At the r2SCAN molecular dynamics level, the recoil ejection of Ru from the surface of Ru(0001), with a quarter layer of O in hcp hollows (2×2) (kick along the outward normal to Ru, 10 Ru-Ru and 1 Ru-O bonds to the surface, 1.14 Å below the highest atom, 1.01 nm² cell at 0 K) (remark: this method missed its lab check on differences between elements' cohesive energies; it probably has to squeeze past another atom) shows a minimum recoil energy for ejection of 9.21 eV and a threshold recoil energy divided by the unrelaxed removal energy of 1.07.

According to r2SCAN molecular dynamics, the recoil ejection of Ga from the surface of GaAs(100)-(2×2), ending in As-S pairs (kick along the outward normal to the Ga atom, which has 3 Ga-As and 1 Ga-S bonds to the surface and lies 1.50 Å below the highest atom, 1.28 nm² cell at 0 K) (remark: not checked against measurements; it probably has to squeeze past another atom; a weaker kick sends it skimming sideways, and might free it in the end) has a minimum recoil energy for ejection of 8.99 eV and a threshold recoil energy divided by the unrelaxed removal energy of 1.39.

According to r2SCAN molecular dynamics, the recoil ejection of Cu from the surface of (111)-oriented copper with 1.5 × 10¹⁴ hydrogen atoms/cm² added to its bare surface (kick along the outward normal to Cu, 9 Cu-Cu and 1 Cu-H bonds to the surface, 0.96 Å below the highest atom, 0.66 nm² cell at 0 K) (remark: this method missed its lab check on differences between elements' cohesive energies; it passes close to another atom) has a minimum recoil energy for the Cu to leave as CuH of 4.72 eV.

At the r2SCAN molecular dynamics level, the recoil ejection of MgF3 from the surface of fluorinated MgO(111), with 13.1 bridging F per nm² (collective kick of the MgF₃ unit (shared ligands in) along the surface normal, outward, 3 Mg–O and 6 F–Mg bonds to the surface, Mg at −0.96 Å relative to the highest atom, 0.91 nm² cell, 0 K) (remark: not checked against measurements; it probably comes clear as an ion, and the cost of making it neutral is counted; the threshold for a recoil of one of its atoms alone could be quite different) shows a minimum recoil energy for ejection of 18.1 eV and a threshold recoil energy divided by the unrelaxed removal energy of 1.20.

At the r2SCAN molecular dynamics level, the recoil ejection of Si from the surface of clean β-Si₃N₄ (0001) surface after reconstruction (kick 50° from the outward normal at a random open azimuth to the Si atom with 3 Si-N bonds to the surface, 0.66 Å below the highest atom, 1.50 nm² cell at 0 K) (remark: not checked against measurements; it probably has to squeeze past another atom; a weaker kick sends it skimming sideways, and might free it in the end) shows a minimum recoil energy for the Si to leave as SiN of 22.0 eV.

At the r2SCAN molecular dynamics level, the recoil ejection of O from the surface of fluorinated rutile GeO2(110), with 5.6 terminal F and 5.6 bridging F per nm² (primary knock-on atom O, 1.85 Å deeper than the outermost atom, 3 O–Ge bonds to the slab, directed along the normal toward vacuum, 1.07 nm² cell, 0 K) (remark: not checked against measurements) shows a minimum recoil energy for ejection of 11.0 eV and a threshold recoil energy divided by the unrelaxed removal energy of 1.40.

According to r2SCAN molecular dynamics, the recoil ejection of Br from the surface of OH-covered amorphous HfO₂ (6.7 nm⁻²) whose OH was then replaced by Br at 3.3 nm⁻² (primary knock-on atom Br, 2.00 Å deeper than the outermost atom, 2 Br–Hf bonds to the slab, directed along the normal toward vacuum, 1.19 nm² cell, 0 K) (remark: not checked against measurements; it probably comes clear as an ion, and the cost of making it neutral is counted; a learned potential made the glass) has a minimum recoil energy for ejection of 6.19 eV and a threshold recoil energy divided by the unrelaxed removal energy of 1.19.

At the r2SCAN molecular dynamics level, the recoil ejection of F from the surface of (110)-oriented aluminum with 13.3 × 10¹⁴ fluorine atoms/cm² added to its bare surface (outermost F coordinated to 1 Al of the surface, kicked straight out along the normal, lateral cell area 0.90 nm², 0 K) (remark: this method missed its lab check on differences between elements' cohesive energies; a weaker kick sends it skimming sideways, and might free it in the end) shows a minimum recoil energy for ejection of 8.98 eV and a threshold recoil energy divided by the unrelaxed removal energy of 1.28.

According to r2SCAN molecular dynamics, the recoil ejection of F from the surface of rearranged form of amorphous Al2O3 with OH, then modified (added HF: 0.9 per nm²) (kick along the outward normal to the F atom, which has 1 F-Al bond to the surface and lies 0.72 Å below the highest atom, 1.11 nm² cell at 0 K) (remark: not checked against measurements; the fragment may still share charge with the slab where its flight was stopped; a learned potential made the glass) has a minimum recoil energy for ejection of 8.54 eV and a threshold recoil energy divided by the unrelaxed removal energy of 1.19.

At the r2SCAN molecular dynamics level, the recoil ejection of Si from the surface of H-terminated Si(111) (one H per surface Si) after addition of 1.7 HF per nm² (kick along the outward normal to the Si atom and not to its ligands, which has 1 Si-Si, 2 Si-F and 1 Si-H bonds to the surface or its ligands and lies 0.65 Å below the highest atom, 1.15 nm² cell at 0 K) (remark: this method missed its lab check on differences between elements' cohesive energies; may be off, as the trajectory didn't conserve energy well; it passes close to another atom) shows a minimum recoil energy for the Si to leave as SiHF₂ of 5.08 eV.

At the r2SCAN molecular dynamics level, the recoil ejection of NH from the surface of amorphous Si₂N₂O with NH₂, OH and NH at 1.7, 3.4 and 3.4 per nm² respectively (outward momentum normal to the surface imparted to the entire NH moiety, attached via 2 N–Si bonds with its N lying 1.94 Å beneath the topmost atom, 1.18 nm² simulation cell, 0 K) (remark: not checked against measurements; a learned potential made the glass; the threshold for a recoil of one of its atoms alone could be quite different) shows a minimum recoil energy for ejection of 10.4 eV and a threshold recoil energy divided by the unrelaxed removal energy of 1.40.

At the r2SCAN molecular dynamics level, the recoil ejection of SiF3 from the surface of reconstructed OH-terminated amorphous SiO₂ after addition of HF at 5.5 per nm² (outward momentum normal to the surface imparted to the entire SiF₃ moiety, attached via 2 Si–O bonds with its Si lying 1.77 Å beneath the topmost atom, 1.45 nm² simulation cell, 0 K) (remark: not checked against measurements; it probably comes clear as an ion, and the cost of making it neutral is counted; a learned potential made the glass; the threshold for a recoil of one of its atoms alone could be quite different) shows a minimum recoil energy for ejection of 23.1 eV and a threshold recoil energy divided by the unrelaxed removal energy of 2.30.